Simulation summary

compound	space group	theory	remark	result
ordered InSe₀.₆₂₅S₀.₃₇₅	P3m1, #156	PBE+D3(BJ)	without LO-TO splitting	top optical phonon 272 cm-1
WTeMo₂O₁₂	P4, #75	PBE	-	calculated band gap 0.7 eV